Simulation summary

With r²SCAN, we obtain for HfTaB4 (P6/mmm) a density ρ of 11.78 g/cm^3, an energy relative to the most stable decomposition products of 21 meV per atom, a cohesion energy of 7.40 eV atom⁻¹ and an electronic DOS g(EF) of 0.20 per eV per atom.

Calculations on ScAg2 (I4/mmm) with r²SCAN yield a density ρ of 7.78 g/cm^3, an energy relative to the most stable decomposition products of -55 meV per atom and an electronic DOS g(EF) of 0.37 per eV per atom.

With r²SCAN, we obtain for Hg3As2O6 (P-31m) a density ρ of 6.63 g/cm^3 and a cohesion energy of 3.12 eV atom⁻¹.

Calculations on K2TaSbO6 (Imma) with r²SCAN yield a density ρ of 5.41 g/cm^3, an energy relative to the most stable decomposition products of 27 meV per atom and a cohesion energy of 5.25 eV atom⁻¹.

With r²SCAN, we obtain for ScTiAlB2 (Amm2) a density ρ of 3.79 g/cm^3, an energy relative to the most stable decomposition products of 112 meV per atom, a cohesion energy of 5.69 eV atom⁻¹ and an electronic DOS g(EF) of 0.43 per eV per atom.

With r²SCAN, we obtain for CsCuS2 (Cmcm) a density ρ of 3.06 g/cm^3, an energy relative to the most stable decomposition products of 57 meV per atom and a cohesion energy of 3.33 eV atom⁻¹.

Calculations on NaSn2SbS4 (Cm) with r²SCAN yield a density ρ of 4.17 g/cm^3, an energy relative to the most stable decomposition products of 34 meV per atom and a cohesion energy of 3.36 eV atom⁻¹.

Calculations on Au2Sn (Cmcm) with r²SCAN yield a density ρ of 13.48 g/cm^3, a cohesion energy of 3.44 eV atom⁻¹ and an electronic DOS g(EF) of 0.361 per eV per atom.

With r2SCAN+rVV10, we obtain for KV3Sb5 (P6/mmm) a density ρ of 5.73 g/cm^3, an energy relative to the most stable decomposition products of 25 meV per atom, a cohesion energy of 3.60 eV atom⁻¹ and an electronic DOS g(EF) of 0.32 per eV per atom.

Calculations on Sc2Zr2Pt3Cu (Pn-3m) with r²SCAN yield a density ρ of 10.64 g/cm^3, an energy relative to the most stable decomposition products of 93 meV per atom, a cohesion energy of 5.98 eV atom⁻¹ and an electronic DOS g(EF) of 0.75 per eV per atom.

Calculations on PbSi2O6 (C2) with r²SCAN yield a density ρ of 4.66 g/cm^3, an energy relative to the most stable decomposition products of 144 meV per atom and a cohesion energy of 5.44 eV atom⁻¹.

Calculations on ThAl3C (Cmcm) with r²SCAN yield a density ρ of 6.14 g/cm^3, an energy relative to the most stable decomposition products of 166 meV per atom, a cohesion energy of 5.10 eV atom⁻¹ and an electronic DOS g(EF) of 0.42 per eV per atom.

With r²SCAN, we obtain for Ca2ThSiN4 (I-42d) a density ρ of 6.08 g/cm^3 and a cohesion energy of 5.64 eV atom⁻¹.

With r²SCAN, we obtain for BiMnO3 (R3c) a density ρ of 8.44 g/cm^3, a cohesion energy of 4.48 eV atom⁻¹ and an electronic DOS g(EF) of 0.13 per eV per atom. Experimentally, BiMnO3 (perovskite) has a density of 8.43 g/cm³ (from unit-cell volume).

With r²SCAN, we obtain for Na3AgO (Pm-3m) a density ρ of 3.30 g/cm^3 and a cohesion energy of 2.51 eV atom⁻¹.

With r2SCAN+rVV10, we obtain for IrSi3As3 (Cm) a density ρ of 6.46 g/cm^3, an energy relative to the most stable decomposition products of -30 meV per atom and a cohesion energy of 4.81 eV atom⁻¹.